- TaGe2 (space group I4/mmm), +1% [100] uniaxial strain: PBEsol length of lattice vector c 8.433 Å, crystal density 11.31 g/cc, mean nearest-neighbour distance 2.755 Å, shortest Ge–neighbor distance in the first coordination shell 2.755 Å, d_max from Ge to its first coordination shell 2.834 Å, average transverse strain -0.270 %; vs measured: unstrained TaGe2 (CrSi2 type, P6222): density = 11.392 g/cm³ (X-ray density)
- SnSi3 (space group R3m): GFN1-xTB (tight binding) lowest zone-center optical phonon frequency (negative if imaginary) 57.98 cm⁻¹